r²SCAN predicts that a lead dopant on a silver site (13-fold site) in Ag$_2$Cu (P4/nmm) (1 in 16) has a density of states within about 0.4 eV of the Fermi level of 0.274 states/eV per atom. r2SCAN+SOC predicts that a (101)-oriented La$_3$N$_6$V$_2$ surface (I4/mmm) (3.8 Å film) has a density of states within about 0.2 eV of the Fermi level of 0.536 states/eV per atom. r²SCAN predicts that a tin dopant on an antimony site in CoSbZn (F$\bar{4}$3m) (1 in 8) has a lattice constant a of 5.848 Å, a mean distance from the doped site to its 4 nearest neighbours of 2.577 Å and a change in volume per atom of 0.133 %. DFT-LDA gives Ge$_2$MnTe$_4$ (R$\bar{3}$m) a density of states within about 0.4 eV of the Fermi level of 0.409 states/eV per atom, a spin polarisation near the Fermi level of 41.27 % and a largest spin moment on one atom of 3.958 μB. MS-B86bl predicts that a (10$\bar{1}$1)-oriented C$_2$Ta$_3$ surface (R$\bar{3}$c) (9.0 Å film) has a work function of 3.46 eV. HSE gives NiZn$_3$Zr$_2$ (P6$_3$/mmc) a density of states within about 0.4 eV of the Fermi level of 0.573 states/eV per atom. r2SCAN+D4 gives the (100) surface of CaMgP (I4/mmm) (10.2 Å film) a work function of 3.39 eV. r²SCAN gives a neutral In vacancy in MgInBi (F-43m) (24-atom cell, from the pure elements) (remark: doubtful) a formation energy of 0.24 eV. GGA-PBEsol gives a (001)-oriented IrNiO$_4$ surface (P2/c) (7.5 Å film) a density of states within about 0.2 eV of the Fermi level of 0.658 states/eV per atom, a spin polarisation near the Fermi level of 0.96 % and a largest spin moment on one atom of 0.292 μB. GGA-PBEsol predicts that a (11$\bar{2}$0)-oriented FeGe$_2$Y surface (R$\bar{3}$m) (4.0 Å film) (remark: not the ground state) has a calculated band gap of 0.00 eV. MACE-MPA-0 (machine-learned potential) gives a neutral vacancy in silicon-III (32-atom cell, from the pure elements) a formation energy of 1.76 eV. As measured, Si (Fd-3m) has a vacancy formation energy of 3.6 eV (error 0.2 eV). PET-OMAD-S (machine-learned potential) gives Pd$_5$Pt (P$\bar{6}$m2) a lowest optical phonon at the zone centre (negative if imaginary) of 30.41 cm⁻¹. WC predicts that AgAl$_{10}$CuMo$_4$ (Pmmm) has a density of states within about 0.4 eV of the Fermi level of 0.236 states/eV per atom. EAM (force field) predicts that AgCu$_2$Pd$_3$ (P$\bar{3}$m1) has a lowest optical phonon at the zone centre (negative if imaginary) of 42.91 cm⁻¹. MS-PBEl predicts that a cadmium dopant on a copper site (site 1 of 4) in Cu$_7$PdPt$_4$ (P$\bar{3}$m1) (3.57% Cd) has a density of states within about 0.4 eV of the Fermi level of 0.416 states/eV per atom. GGA-PBEsol predicts that a lead dopant on a tin site in Au$_6$PdSn (P$\bar{6}$m2) (1 in 6) has a density of states within about 0.4 eV of the Fermi level of 0.330 states/eV per atom. DD-RSH-CAM gives F$_8$Ge$_2$V (C2/m) (remark: doubtful) a calculated widest gap near the Fermi level of 4.505 eV. HSE12s predicts that the (010) surface of Zr2CoS4 (Cm) (5.4 Å film) (remark: doubtful: this k-mesh is coarse for a metal) has an ionization energy of 4.29 eV. r2SCAN+D3(BJ)-ATM gives a mercury dopant on an aluminum site (site 2 of 3) in Al$_3$As$_4$In$_4$P$_3$ (Cm) (1 in 9) (remark: doubtful: it includes the strain energy of another functional's geometry) a substitution energy of 2.09 eV. r²SCAN gives Co$_5$Cu$_2$ (Immm) a net magnetic moment of 1.32 μB/atom. DFT-LDA gives ScMoO2 (R-3m) a density of states within about 0.2 eV of the Fermi level of 0.460 states/eV per atom and a mean Fermi velocity of 4.902 10⁵ m/s. GGA-PBEsol gives a (110)-oriented Ta$_3$VW$_2$ surface (P4/mmm) (9.0 Å film) a work function of 4.86 eV. r²SCAN predicts that a (100) surface slab of AgNi$_2$Sn (about 9 Å thick ({0001} on the underlying hexagonal axes), with Ge for the outermost Sn) has a calculated band gap of 0.00 eV. HSE predicts that a (010)-oriented surface of potassium tetrafluoromanganate(III) (P2$_1$/c) (11.5 Å film) has a mean distance to the nearest neighbour of 1.967 Å, a distance between the film's outermost nuclei of 11.02 Å and a shortest distance between two atoms of 1.796 Å.